{"compound": "gas-phase DEA pathway from Si(NCO)4 to the fragment anion NCO⁻ and its neutral counterpart Si(NCO)3", "method": "CCSD(T)//ωB97X-D3(BJ)", "remark": "not checked against measurements", "thermochemical reaction threshold ΔE(0 K) [eV]": 1.80}
{"compound": "non-crystalline HfAl2O5", "system": "reaction Hf-O + HCl → Hf-Cl + H-O of one molecule with one Hf-O bond, at one 2.3 Å bond picked for a low transition state, with the attacked Hf bonded to 7 O, and the leaving O to 2 Al and 1 Hf at angles of 99° and 128° to the bond", "method": "r²SCAN+rVV10", "remark": "this method missed its lab check on reaction energies; a learned potential made the glass; other bonds change too; the search is unsure in glasses with a metal; the molecule falls apart with no barrier; the attacked bond doesn't fully break; includes a lasting rearrangement of the glass", "ΔE_rxn (vs. free molecule + empty glass, negative = favourable) [eV]": -0.43}
{"compound": "α-quartz silicon dioxide", "system": "As_Si–S_O center, charge 0, spin 1/2, about C1 symmetry, nucleus: O with 1 Si at 1.62 Å and 1 As at 1.75 Å, 3.03 Å from the atom with the most spin", "method": "PBEsol on HSE06 geometries", "¹⁷O isotropic hyperfine coupling constant [MHz]": -24.1, "anisotropic ¹⁷O hyperfine coupling constant b (A∥ = a + 2b) [MHz]": -2.65, "¹⁷O quadrupolar coupling constant C_Q [MHz]": -7.33, "Voronoi atomic spin population ρ [electrons]": 0.014}
{"compound": "monoclinic hafnium dioxide", "system": "V_O–V_O center, on the O site with 4 Hf neighbours at a mean 2.20 Å and the O site with 3 Hf neighbours at a mean 2.08 Å, net spin 0 μB at charge +2 and 1 μB at charge +1, in a metastable form at charge +2", "method": "HSE06", "remark": "the pair isn't bound at some charges; such energies were too low in their lab check", "E_em for electron capture at q = +2 (vertical, if radiative) [eV]": 1.27, "vertical electron photoionization energy of the defect in charge state +1 [eV]": 2.92}